Calculated properties

[hybrid DFT (HSE06)] N_Si + H near the HfO2/Si(001) interface, 1.8 Å deep in Si, interface 1, top HfO2/Si(001) interface (remark: one site in one model; includes a wider rearrangement of the stack; its rebonding leaves an atom further out short of a bond; its depth differs with its charge; not checked against measurements): energy released on binding a free H atom, with the defect in charge state -2 both before and after = 4.15 eV
[DFT-LDA] GaInSeTe2 monolayer of the α-In2Se3 structure type, stacked Te-Ga-Se-In-Te upward from the bottom, polar form: fourfold metal down, structure: reversed, fourfold metal up, lattice of the polar form (remark: not checked against measurements; the gap closes away from the polar form, so it's sensitive to the k-mesh): total energy minus that of the polar structure = 449.60 meV per 5-atom cell
[PBEsol on HSE06 geometries] ordered Hf0.5Zr0.5O2 [Pc, No. 7], Sr_{Hf}-Ta_{Hf} pair, polar orthorhombic phase, Hf and Zr in alternate (001) planes, charge 0, spin 1/2, about C1 symmetry, nucleus: Sr with 8 O at 2.32 to 3.05 Å, part of the defect, 2.33 Å from the atom with the most spin (remark: this charge is never the stable one; the sign means little, as η is near 1): nuclear quadrupole coupling constant of ⁸⁷Sr = -37.7 MHz
[r2SCAN on HSE06 geometries] MgO (magnesium monoxide), Ti_{Mg}-H_{i} pair, charge -1, spin 1, about C3v symmetry, nucleus: O with 6 Mg at 2.00 to 2.23 Å and 1 H at 2.05 Å, 3.74 Å from the atom with the most spin (remark: in a test radical the isotropic part was over 25% off the all-electron value): isotropic ¹⁷O hyperfine constant A_iso = 3.70 MHz, axial component of the ¹⁷O hyperfine tensor, (A∥ − A_iso)/2 = 0.36 MHz
[r2SCAN+rVV10] acetylacetone (enol) adsorbed on bare rutile GeO2(110), associative (non-dissociative) adsorption at 0.93 nm⁻² (remark: at best metastable, as a reacted form is lower in r2SCAN+rVV10): shortest bond from adsorbate O to surface Ge = 2.00 Å, largest change in C-O bond length on adsorption = 0.038 Å, largest change in O-H bond length on adsorption = -0.037 Å, maximum change in C–C bond length upon adsorption = -0.021 Å
[rev-vdW-DF2] clean Cu(110), ordered monolayer of the carboxylic acid C7H6O2 (R-COOH → RCOO* + ½ H2, R = phenyl), surface density 3.72 molecules per nm², 1 in each cell (remark: not checked against measurements): bare-surface work function Φ0 = 4.74 eV
[r2SCAN with a full core hole] a-In–Ga–Zn–O with cation ratio In:Ga:Zn = 1:1:2, O atom (neighbours Ga at 1.79 Å (which has 4 O), Ga at 1.80 Å (4 O)), quenched sample no. 7, free of defects, convolved with a 1 eV broadening function, energies calibrated on the observed peak of ZnO (remark: not checked against measurements; a learned potential made the glass): O K-edge XAS peak cross-section (1st of 2 peaks) = 0.99 Mb, oxygen K-edge photoabsorption cross section at peak 2 of 2 = 0.33 Mb
[DFT (r2SCAN)] N substituting for O near the a-HfO2/a-InGa3Zn2O8 interface, 1.5 Å from interface 1 in a-InGa3Zn2O8, coordinated by 2 Ga and 1 Hf (remark: one site in one model; includes a wider rearrangement of the stack; not converged with the cell's size; the same calculation in HSE06 missed its lab check): defect effective U parameter centered on charge state 0 = -1.16 eV
[r2SCAN+rVV10] SiO2(101) (α-cristobalite, 4.9 single silanols/nm²), reaction B-O-H* + Ti(OMe)4 → B-O-Ti(OMe)3* + MeOH (next cycle's ligand exchange; following O-H* + BCl3 → O-BCl2* + HCl and then O-BCl2* + H2O → O-BCl(OH)* + HCl and then O-BCl(OH)* + H2O → O-B(OH)2* + HCl; the grafted B is bonded to one O of the surface), 1.63 nm² supercell: equilibrium length of the product's newly created Ti-O bond = 1.83 Å
[DFT (r2SCAN)] heavily selenium-doped germanium (Fd-3m, 3.12% of sites substituted, 1.4×10²¹ cm⁻³), neutral dopants on a regular lattice, r2SCAN cell of the dopant-free crystal, SOC off, L valley used for the CBM (remark: not checked against measurements; its carriers are neither clearly free nor bound): EV(doped) − EV(undoped) with the host cores aligned = -0.205 eV, remaining spectral weight at the top of the valence band = 92 %, Se contribution to the valence band maximum = 3.7 %
[r2SCAN+rVV10] Si on Mo's site beside a vacancy of S in free-standing monolayer 2H-MoS2 (remark: a lower bound, as the guest's own compounds aren't counted; not checked against measurements): neutral defect formation energy (Mo-rich, Si from diamond-structure Si) = 3.82 eV, neutral defect formation energy (S-rich, Si from diamond-structure Si) = 2.43 eV
[DFT-LDA] polar orthorhombic (Pca21) Hf0.5Zr0.5O2 with Tm on 6.25% of the cation sites and compensating vacancies on 1.56% of the O sites, stress-free, one quasi-random Hf15Zr15Tm2O63 cell, uniform polarization reversal with oxygen crossing the cation planes, through Pbcm (remark: not checked against measurements): activation barrier for ferroelectric switching = 148.1 meV per formula unit, E_reversed − E_initial (dopants fixed in place) = 2.9 meV per formula unit, ½ΔP on switching, c-axis component = 66.3 μC cm⁻²